Simulation summary

Task: estimate the r2SCAN meta-GGA result for the Sc-Ir-Zn compound Sc<sub>4</sub>Ir<sub>5</sub>Zn in No. 123.
Answer: ratio of absorption cross-section to particle volume for a small sphere suspended in water at wavelengths of 400 to 700 nm 20 μm²/μm³ and ratio of absorption cross-section to particle volume for a small sphere suspended in water at wavelengths of 700 to 1350 nm 4.4 μm²/μm³

Q: What does r2SCAN meta-GGA give for ScZrFe4 in F-43m?
A: The ratio of absorption cross-section to particle volume for a small sphere suspended in water at wavelengths of 400 to 700 nm is 14 μm²/μm³ and the ratio of absorption cross-section to particle volume for a small sphere suspended in water at wavelengths of 700 to 1350 nm is 3.9 μm²/μm³.

Q: What does r2SCAN meta-GGA give for zirconium tantalum carbide (ZrTa<sub>5</sub>C<sub>6</sub>) in No. 12?
A: The ratio of absorption cross-section to particle volume for a small sphere suspended in water at wavelengths of 400 to 700 nm is 27 μm²/μm³ and the ratio of absorption cross-section to particle volume for a small sphere suspended in water at wavelengths of 700 to 1350 nm is 4.7 μm²/μm³.

Task: estimate the r2SCAN meta-GGA result for Ti<sub>8</sub>C<sub>3</sub>As<sub>2</sub>N<sub>3</sub> in No. 164.
Answer: ratio of absorption cross-section to particle volume for a small sphere suspended in water at wavelengths of 400 to 700 nm 19 μm²/μm³ and ratio of absorption cross-section to particle volume for a small sphere suspended in water at wavelengths of 700 to 1350 nm 4.6 μm²/μm³

Q: What does r2SCAN meta-GGA give for barium ruthenium silicide (BaRu<sub>2</sub>Si<sub>2</sub>) in No. 70?
A: The ratio of absorption cross-section to particle volume for a small sphere suspended in water at wavelengths of 400 to 700 nm is 16 μm²/μm³ and the ratio of absorption cross-section to particle volume for a small sphere suspended in water at wavelengths of 700 to 1350 nm is 6.7 μm²/μm³.

Task: estimate the r2SCAN meta-GGA result for the Zr-Pd-Zn compound ZrPdZn<sub>4</sub> in No. 191.
Answer: ratio of absorption cross-section to particle volume for a small sphere suspended in water at wavelengths of 400 to 700 nm 18 μm²/μm³ and ratio of absorption cross-section to particle volume for a small sphere suspended in water at wavelengths of 700 to 1350 nm 6.8 μm²/μm³

Q: What does r2SCAN meta-GGA give for SrCu4Al8 in I4/mmm?
A: The ratio of absorption cross-section to particle volume for a small sphere suspended in water at wavelengths of 400 to 700 nm is 8.3 μm²/μm³ and the ratio of absorption cross-section to particle volume for a small sphere suspended in water at wavelengths of 700 to 1350 nm is 3.3 μm²/μm³.

Task: estimate the r2SCAN meta-GGA result for calcium ruthenium silicide (Ca<sub>3</sub>Ru<sub>4</sub>Si<sub>4</sub>) in No. 217.
Answer: ratio of absorption cross-section to particle volume for a small sphere suspended in water at wavelengths of 400 to 700 nm 22 μm²/μm³ and ratio of absorption cross-section to particle volume for a small sphere suspended in water at wavelengths of 700 to 1350 nm 6.4 μm²/μm³

Task: estimate the r2SCAN meta-GGA result for Sc5CuGa4 in P4/mmm.
Answer: ratio of absorption cross-section to particle volume for a small sphere suspended in water at wavelengths of 400 to 700 nm 14 μm²/μm³ and ratio of absorption cross-section to particle volume for a small sphere suspended in water at wavelengths of 700 to 1350 nm 4.5 μm²/μm³

Task: estimate the r2SCAN meta-GGA result for the Nb-Ni-Rh-Al compound NbNi<sub>8</sub>RhAl<sub>2</sub> in No. 123.
Answer: ratio of absorption cross-section to particle volume for a small sphere suspended in water at wavelengths of 400 to 700 nm 12 μm²/μm³ and ratio of absorption cross-section to particle volume for a small sphere suspended in water at wavelengths of 700 to 1350 nm 2.4 μm²/μm³

Task: estimate the r2SCAN meta-GGA result for scandium titanium zinc nitride (ScTi<sub>2</sub>ZnN) in No. 123.
Answer: ratio of absorption cross-section to particle volume for a small sphere suspended in water at wavelengths of 400 to 700 nm 14 μm²/μm³ and ratio of absorption cross-section to particle volume for a small sphere suspended in water at wavelengths of 700 to 1350 nm 4.5 μm²/μm³

Task: estimate the r2SCAN meta-GGA result for YPtGa3 in I4mm.
Answer: ratio of absorption cross-section to particle volume for a small sphere suspended in water at wavelengths of 400 to 700 nm 16 μm²/μm³ and ratio of absorption cross-section to particle volume for a small sphere suspended in water at wavelengths of 700 to 1350 nm 5.1 μm²/μm³